First-principles data

r2SCAN with HSE06 band edges run on gamma-BiB3O6, lead-for-bismuth substitution finished: ZPL of the conduction-band-to-defect transition (initial charge state 0) = 3.81 eV, relaxation energy for electron capture in charge state 0 = 0.69 eV, avg. phonon energy (e⁻ capture at q = 0) = 81 meV, lower bound on the HR factor for electron capture at charge 0 = 8.6, classical electron capture barrier for charge state 0 = 3.49 eV, peak photon energy emitted if electron capture by the 0 charge state is radiative = 3.11 eV
r2SCAN run on FePt5 (space group Cmmm), (131) surface, ending in FePt5 over FePt5 finished: site-projected magnetic moment of the outermost Pt atoms = 0.28 Bohr magnetons, site-projected magnetic moment of the outermost Fe atoms = 3.59 Bohr magnetons